scandium(III) selenide [R$\bar{3}$] by DFT-PBEsol (remark: doubtful) → ε$_s$ 23.9
Al$_5$In$_2$As$_4$P$_3$ [R3m] by DFT-PBEsol (remark: doubtful) → ε$_s$ 12.2
lithium orthothiophosphate [I$\bar{4}$2m], on the lattice of Li3PSe4 by DFT (LDA) → ε$_s$ 11.9
cadmium orthogermanate [I$\bar{4}$2m] by DFT-PBEsol → ε$_s$ 8.6
Ga$_3$AlGeO$_8$ [Cm] by DFT-r2SCAN → ε$_s$ 9.5
aluminium sulfide [Cc] by DFT-PBEsol → ε$_s$ 8.1
Na$_2$ThAs$_2$ (sodium thorium arsenide) [P$\bar{3}$m1] by DFT-PBEsol → ε$_s$ 21.9
gallium monoxide [Imm2], -1% uniaxial strain along [010] by DFT-PBEsol → ε$_s$ 8.3